First-principles data

Q: What does r2SCAN meta-GGA give for an In atom (bonded to 6 O; 3.35 Å from the defect) at an O vacancy (charge +2; the missing O was bonded to 1 In and 2 Ga; nearest metals Ga at 1.6 Å, Ga at 2.1 Å, In at 2.3 Å, In at 3.3 Å and Zn at 3.6 Å) in amorphous InGaZnO4 (cooled at 270 K/ps) (remark: such values missed their lab check, which had only other elements; a learned potential made the glass; includes a lasting rearrangement of the glass)?
A: The quadrupole coupling C_Q of ¹¹⁵In is 177 MHz and the field-gradient asymmetry η is 0.06.